crystal & symmetry & method & enthalpy of formation [eV/atom] \\
\hline
Sr2PdAl2 & C2/c & DFT (r2SCAN) & -0.49 \\
full-Heusler Co2FeIn & - & DFT (r2SCAN) & 0.04 \\
Cd(C5H3O2N2)(N3) & P21/c & r²SCAN+D4 & -0.15 \\
Sr2Ni5Zn5 & Cmmm & DFT (r2SCAN) & -0.19 \\